Computed values

Compound & Case & Functional & Remark & Result \\
\hline
amorphous Al2O3 with 7.2 OH per nm² & reaction O-H* + MoOF4 → O-MoOF3* + HF at a full inhibitor layer of bis(dimethylamino)dimethylsilane (bound by SiMe2(NMe2)2 + H* → SiC4H12N* + C2H7N; 1.8 per nm²), less one molecule per cell,, 1.11 nm² cell, gas at 10 Pa & transition-state theory on r2SCAN+rVV10 & not checked against measurements; its electronic state is in doubt; one patch of a glass that a learned potential made; the slab has a lower form; with estimated vibrations & log10 A (s⁻¹), reaction from the adsorbed state, 400 °C 13.2; log10 of the reactive sticking probability at 400 °C 0.0 \\
amorphous SiO2 with 4.1 OH per nm², carrying the product of O-H* + Ru(tmm)(CO)3 → O-Ru(CO)3(tmm·H)* & reaction Ru(CO)3(tmm·H)* + H2 → RuH(CO)3(tmm·H)* + H* (with that H on an atom that held the fragment), 1.45 nm² cell, gas at 10 Pa & transition-state theory on r2SCAN+rVV10 & not checked against measurements; one patch of a glass that a learned potential made; the slab has a lower form; with estimated vibrations & log10 A (s⁻¹), reaction from the adsorbed state, 250 °C 11.3; log10 k_fwd (k_fwd in s⁻¹, adsorbed reactant) at 250 °C -1.4 \\